* the intermediate in the aqueous cleavage of the Si-O bond of Si(CH3)(OH)2-OSiH3 (a cluster model of a low-k organosilicate) by H3PO4, 3 further explicit waters, etchant at 1 mol/L, associative path; at this point: adduct: ωB97M-V/SMD//B3LYP-D4 Si-O Wiberg bond order (bond to the leaving group) 0.58, intrinsic atomic orbital charge on the central Si 1.78 e, intrinsic atomic orbital charge on the leaving O -1.04 e
* second transition state in the aqueous cleavage of the Si-O bond of Si(NH2)(OH)2-OSiH3 (a cluster model of silicon oxynitride) by OH⁻, 3 further explicit waters, etchant at 1 mol/L, associative path; at this point: Si-O breaks: ωB97M-V/SMD//B3LYP-D4 Si-O Wiberg bond order (bond to the leaving group) 0.23, intrinsic atomic orbital charge on the central Si 1.84 e, intrinsic atomic orbital charge on the leaving O -1.04 e
* third transition state in the aqueous cleavage of the Si-O bond of SiF3-OGe(OH)3 (a cluster model of SiGe's oxide) by F⁻, 3 further explicit waters, etchant at 1 mol/L, associative path; at this point: 3 H transfers: ωB97M-V/SMD//B3LYP-D4 Si-O Wiberg bond order (bond to the leaving group) 0.50, intrinsic atomic orbital charge on the central Si 1.95 e, intrinsic atomic orbital charge on the leaving O -0.95 e
* the third transition state in the aqueous cleavage of the Si-O bond of Si(OSiH3)F2-OSiH3 (a cluster model of SiO2) by water (helped by ethylenediamine), 3 further explicit waters, etchant at 1 mol/L, associative path; at this point: H transfer: ωB97M-V/SMD//B3LYP-D4 Si-O Wiberg bond order (bond to the leaving group) 0.68, intrinsic atomic orbital charge on the central Si 1.91 e, intrinsic atomic orbital charge on the leaving O -1.02 e
* the second transition state in the aqueous cleavage of the Si-O bond of SiH2(OH)-OSiH3 (a cluster model of hydrogen silsesquioxane) by H3PO4, 3 further explicit waters, etchant at 1 mol/L, associative path; at this point: Si-O breaks and H transfer: ωB97M-V/SMD//B3LYP-D4 Si-O Wiberg bond order (bond to the leaving group) 0.42, intrinsic atomic orbital charge on the central Si 1.33 e, intrinsic atomic orbital charge on the leaving O -0.94 e
* the second transition state in the aqueous cleavage of the Si-O bond of SiF-O at a corner of the cage Si4O6, whose other corners bear H (a cluster model of SiO2) by H3PO4, 3 further explicit waters, etchant at 1 mol/L, associative path; at this point: Si-O forms: ωB97M-V/SMD//B3LYP-D4 Si-O Wiberg bond order (bond to the leaving group) 0.62, intrinsic atomic orbital charge on the central Si 1.90 e, intrinsic atomic orbital charge on the leaving O -1.00 e, Si-O Wiberg bond order (forming bond) 0.04
* the first intermediate in the aqueous cleavage of the Si-O bond of SiF3-OB(OH)2 (a cluster model of borosilicate glass) by HF, 3 further explicit waters, etchant at 1 mol/L, associative path; at this point: adduct: ωB97M-V/SMD//B3LYP-D4 Si-O Wiberg bond order (bond to the leaving group) 0.66, intrinsic atomic orbital charge on the central Si 2.06 e, intrinsic atomic orbital charge on the leaving O -0.87 e
* second intermediate in Si–O bond cleavage of Si(OSiH3)2(OH)-OH (SiO2 cluster model) by H3PO4 in water, 3 further explicit waters, etchant at 1 mol/L, associative path; at this point: adduct: ωB97M-V/SMD//B3LYP-D4 Si-O Wiberg bond order (bond to the leaving group) 0.38, intrinsic atomic orbital charge on the central Si 1.88 e, intrinsic atomic orbital charge on the leaving O -0.69 e
* the first transition state in the aqueous cleavage of the Si-O bond of Si(CH3)(OH)2-OSiH3 (a cluster model of a low-k organosilicate) by NH3, 3 further explicit waters, etchant at 1 mol/L, associative path; at this point: Si-N forms: ωB97M-V/SMD//B3LYP-D4 Si-O Wiberg bond order (bond to the leaving group) 0.65, intrinsic atomic orbital charge on the central Si 1.80 e, intrinsic atomic orbital charge on the leaving O -1.03 e, Si-N Wiberg bond order (forming bond) 0.15
* intermediate in the aqueous cleavage of the Si-O bond of Si(OH)3-OC2H5 (a cluster model of deposited SiO2) by acid hydrolysis with H3O⁺, 3 further explicit waters, etchant at 1 mol/L, associative path; at this point: adduct: ωB97M-V/SMD//B3LYP-D4 Si-O Wiberg bond order (bond to the leaving group) 0.43, intrinsic atomic orbital charge on the central Si 1.89 e, intrinsic atomic orbital charge on the leaving O -0.56 e
* the first transition state in the aqueous cleavage of the Si-O bond of Si(OH)F2-OSiH3 (a cluster model of SiO2) by two HF, 3 further explicit waters, etchant at 1 mol/L, its parts already together, associative path; at this point: Si-F forms: ωB97M-V/SMD//B3LYP-D4 Si-O Wiberg bond order (bond to the leaving group) 0.74, intrinsic atomic orbital charge on the central Si 2.03 e, intrinsic atomic orbital charge on the leaving O -1.02 e, Si-F Wiberg bond order (forming bond) 0.19
* third intermediate in the aqueous cleavage of the Si-O bond of Si(NH2)2(OH)-OSiH3 (a cluster model of silicon oxynitride) by water, 3 further explicit waters, in pure water, associative path; at this point: adduct: ωB97M-V/SMD//B3LYP-D4 Si-O Wiberg bond order (bond to the leaving group) 0.56, intrinsic atomic orbital charge on the central Si 1.79 e, intrinsic atomic orbital charge on the leaving O -1.04 e
* first transition state in the aqueous cleavage of the Si-O bond of Si(NHSiH3)2(OH)-OSiH3 (a cluster model of silicon oxynitride) by F⁻, 3 further explicit waters, etchant at 1 mol/L, associative path; at this point: Si-F forms: ωB97M-V/SMD//B3LYP-D4 Si-O Wiberg bond order (bond to the leaving group) 0.65, intrinsic atomic orbital charge on the central Si 1.82 e, intrinsic atomic orbital charge on the leaving O -1.02 e, Si-F Wiberg bond order (forming bond) 0.13
* second intermediate in the aqueous cleavage of the Si-O bond of Si(OH)3-OB(OH)3⁻ (a cluster model of borosilicate glass) by H3PO4, 3 further explicit waters, etchant at 1 mol/L, associative path; at this point: adduct: ωB97M-V/SMD//B3LYP-D4 Si-O Wiberg bond order (bond to the leaving group) 0.39, intrinsic atomic orbital charge on the central Si 1.87 e, intrinsic atomic orbital charge on the leaving O -0.73 e
* fourth intermediate in the aqueous cleavage of the Si-O bond of SiF3-OSiH3 (a cluster model of SiO2) by water (helped by NH3), 3 further explicit waters, etchant at 1 mol/L, associative path; at this point: adduct: ωB97M-V/SMD//B3LYP-D4 Si-O Wiberg bond order (bond to the leaving group) 0.31, intrinsic atomic orbital charge on the central Si 1.94 e, intrinsic atomic orbital charge on the leaving O -0.84 e
* the first transition state in the aqueous cleavage of the Si-O bond of Si(CH3)(OH)2-OSi(OH)3 (a cluster model of a low-k organosilicate) by water, 3 further explicit waters, in pure water, associative path; at this point: Si-O forms and 2 H transfers: ωB97M-V/SMD//B3LYP-D4 Si-O Wiberg bond order (bond to the leaving group) 0.64, intrinsic atomic orbital charge on the central Si 1.78 e, intrinsic atomic orbital charge on the leaving O -1.02 e, Si-O Wiberg bond order (forming bond) 0.50